HSE run on alpha-Al2O3 (R-3c), interstitial Al, charge 0, spin 1/2, about C3 symmetry, nucleus: Al with 3 O at 1.81 Å, part of the defect and with the most spin (remark: the state is in doubt) finished: aluminum-27 nuclear quadrupole coupling eQV_zz/h = 5.11 MHz, η_Q = 0.00, Voronoi spin population of the atom = 0.321 electrons, net s-electron spin within the atom's projector augmented-wave sphere = 0.075 electrons, atomic p spin population ρ_p (PAW sphere) = 0.081 electrons, N_d↑ − N_d↓ in the atom's PAW sphere = 0.038 electrons
DD-PBE0 on HSE06 geometries run on AlN, silicon replacing nitrogen, charge +2, spin 3/2, about C3v symmetry, nucleus: Al with 4 N at 1.86 to 1.90 Å, 4.9 Å from the atom with the most spin, mean of 6 alike finished: aluminum-27 nuclear quadrupole coupling eQV_zz/h = -3.65 MHz, Voronoi spin population of the atom = 0.006 electrons